First-principles data

## Zn3In2O6 [R3m]
SevenNet-l3i5 (machine-learned potential) results
ΔEf: -1.44 eV atom⁻¹

## Ga3P2Sb [P3m1]
PBE+D3(BJ) results
ΔEf: -0.23 eV atom⁻¹

## MoN2Nb [P-3m1, no. 164]
vdW-DF-cx results
remark: doubtful: it includes the strain energy of another functional's geometry
ΔEf: -0.94 eV atom⁻¹

## Ca2ScTaO6 [P4/mmm]
PBEsol results
ΔEf: -3.15 eV atom⁻¹

## TaHfC2 [R-3m]
PET-MAD-S 1.6 (machine-learned potential) results
ΔEf: -0.95 eV atom⁻¹

## α-gallium oxide [R-3c, no. 167]
r2SCAN results
remark: doubtful: it includes the strain energy of another functional's geometry
ΔEf: -2.10 eV atom⁻¹
lab value: Ga2O3 (monoclinic, C2/m): formation enthalpy = -1089.1 kJ/mol, or -2.2576 eV/atom (298 K)

## Si2YZn2 [P-3m1, no. 164]
PET-OMat-S (machine-learned potential) results
ΔEf: -0.30 eV atom⁻¹

## O6Pb2Zr [C222, no. 21]
MACE-MPA-0 (machine-learned potential) results
ΔEf: -1.53 eV atom⁻¹

## V4C2AsCl [P-6m2]
SevenNet-0 (machine-learned potential) results
ΔEf: -0.47 eV atom⁻¹

## WTiP2Cl2 [P-6m2]
rev-vdW-DF2 results
ΔEf: -0.15 eV atom⁻¹

## Ni2PtSc2Si2 [Pbam, no. 55]
PBE results
ΔEf: -0.89 eV atom⁻¹

## Br2CsHPb [P4/mmm, no. 123]
LDA results
ΔEf: -1.02 eV atom⁻¹

## NbSe2Te2W [P3m1, no. 156]
r²SCAN+rVV10 results
remark: doubtful: it includes the strain energy of another functional's geometry
ΔEf: -0.50 eV atom⁻¹

## S6WZn3 [Fm-3m, no. 225]
LDA results
remark: doubtful: it includes the strain energy of another functional's geometry
ΔEf: 0.22 eV atom⁻¹

## zinc metavanadate (ZnV2O6) [C2/m, no. 12]
PBE results
ΔEf: -2.15 eV atom⁻¹

## SnPtS4 [P2/m]
PET-OMat-S+D3(BJ) (machine-learned potential) results
ΔEf: -0.53 eV atom⁻¹

## Cd2AsCl [R-3m]
r2SCAN results
ΔEf: -0.51 eV atom⁻¹

## BaCaO6Ta2 [I-42m, no. 121]
r2SCAN results
remark: doubtful: it includes the strain energy of another functional's geometry
ΔEf: -3.08 eV atom⁻¹

## Gd3Ni3Zn [Cmcm, no. 63]
PBE+U results
ΔEf: -0.39 eV atom⁻¹

## Al2GaP2Sb [Imm2, no. 44]
r2SCAN results
ΔEf: -0.47 eV atom⁻¹

## Al2NiTi [Pmc21, no. 26]
PET-OMat-S (machine-learned potential) results
ΔEf: -0.35 eV atom⁻¹

## CoNbS4 [P-6m2, no. 187]
LDA results
remark: doubtful: it includes the strain energy of another functional's geometry
ΔEf: -0.80 eV atom⁻¹

## α-germanium monosulfide
LDA results
ΔEf: -0.39 eV atom⁻¹
lab value: formation enthalpy = -69 kJ/mol, or -0.358 eV/atom (298 K)

## Zn4OsN4 [P-43m]
LAK results
remark: doubtful: it includes the strain energy of another functional's geometry
ΔEf: 0.42 eV atom⁻¹

## MnP-type zirconium monotelluride
revTPSS results
ΔEf: -0.98 eV atom⁻¹

## GeMgN4Pb2 [Ama2, no. 40]
PET-OMat-S (machine-learned potential) results
ΔEf: 0.18 eV atom⁻¹

## Co2GeSi [P4/mmm, no. 123]
PBEsol results
ΔEf: -0.34 eV atom⁻¹

## CdCu3Mg2O6 [P3m1, no. 156]
optB88-vdW results
remark: doubtful: it includes the strain energy of another functional's geometry
ΔEf: -1.51 eV atom⁻¹

## MoSe2Te2V, sheet
r2SCAN results
remark: doubtful: it includes the strain energy of another functional's geometry
ΔEf: -0.48 eV atom⁻¹

## fluorite titanium dioxide
PBE+D3(BJ) results
ΔEf: -2.81 eV atom⁻¹
lab value: TiO2 (phase not stated): formation enthalpy = -3.266 eV/atom

## Al2Ga2N5Sc [P-1, no. 2]
PBE results
ΔEf: -0.82 eV atom⁻¹

## Fe2NiRu [P4/mmm, no. 123]
SevenNet-0 (machine-learned potential) results
ΔEf: 0.04 eV atom⁻¹